Simulation summary

[PBEsol ΔSCF on r2SCAN+rVV10 geometries] clean a-Al2O3 slab, surface Al atom (bonded to 5 O; 2.5 Å below the adsorbate-free surface's top heavy atom) beside reacted InMe3 (split into C2H6In (on O) and CH3 (on Al)), surface concentration Γ = 0.90 nm⁻² (remark: its lab check passed, but had no case like this; one small patch, and a learned potential made the glass; other products may be lower): XPS chemical shift of Al 2p3/2 from the substrate component = 0.50 eV
[r2SCAN ΔSCF on r2SCAN+rVV10 geometries] clean AlN(10-10), surface Al atom (bonded to 3 N, and to I of the adsorbate; level with the adsorbate-free surface's top heavy atom) beside reacted SiH2I2 (split into H2ISi (on Al and N) and I (on Al)), surface concentration Γ = 1.08 nm⁻² (remark: its lab check passed, but had no case like this; other products may be lower): XPS chemical shift of Al 2p3/2 from the substrate component = 1.19 eV, initial-state component of the Al 2p3/2 binding energy shift with respect to the substrate line = 1.25 eV, final-state (screening) contribution to the Al 2p3/2 binding energy shift from the substrate line = -0.06 eV
[PBEsol ΔSCF on r2SCAN+rVV10 geometries] bare (0001) β-Si3N4, Al atom (bonded to O and 2 C, and to N of the surface) of intact adsorbed AlMe2(OiPr), surface concentration Γ = 0.67 nm⁻² (remark: not checked against measurements; the surface is metastable, as it has a lower form; at best metastable, as a reacted form is lower): Al 2p3/2 core-level shift relative to Al bonded to O and 2 C in gas-phase AlMe2(OiPr) = 1.31 eV